crystal & symmetry & functional & DOS near E$_{F}$ (about ±0.4 eV) [states/eV per atom] \\
\hline
A15 Mo$_{3}$Sn & No. 223 & DFT-HSE06 & 0.430 \\